DFT results

When Co2BeSi in Fm-3m, No. 225 is calculated with r2SCAN, the volume is 9.4 Å³/atom.